* a single Au adatom on Ni(111): RPBE closest Ni separation at the diffusion saddle point (lowest-barrier hop) 2.51 Å, vertical distance above the clean surface's outermost atom at the saddle of the minimum-barrier hop 2.11 Å, Bader charge at the transition state for the most favourable hop -0.27 e, magnitude of the adatom's Hirshfeld magnetic moment (spin only) at the easiest hop's transition state 0.06 Bohr magnetons